DFT results

Compound  Space group  Case  Functional  Remark  Result
CuH  P63mc  +1.2% biaxial strain in the (0001) plane  DFT (LDA)  -  average electron effective mass 0.16 m_e
Al2Ta2Ti  P4/mbm  -  MS-B86bl  -  ΔE_f -0.2 eV/atom
ScSrS2  P4/mmm  -  AM05  doubtful: it includes the strain energy of another functional's geometry  energy per atom referenced to the R-3m atomic arrangement 157.8 meV per atom
Zr4Cr3C2N5  R3m  -  DFT-PBEsol  -  DOS within ~0.4 eV of E_F 0.424 states/eV per atom; spin polarization near E_F 24.16 %; largest on-site spin moment 2.099 μB